Calculations on an Al atom (in C2H6Al; bonded to 2 C, and to 3 Cu of the surface) of the adsorbed product of the step AlHMe2 → AlMe2* + H* on adsorbate-free Cu(111) (θ = 1.14 nm⁻²) with r2SCAN+rVV10 (remark: the product may have lower forms) yield an Al-C bond distance of 1.97 angstrom, a shortest Al–Cu bond length to the surface of 2.50 angstrom, a d_max(Al–Cu) to the surface of 2.64 angstrom and a z coordinate relative to the highest non-hydrogen atom of the slab without adsorbate of 2.2 angstrom.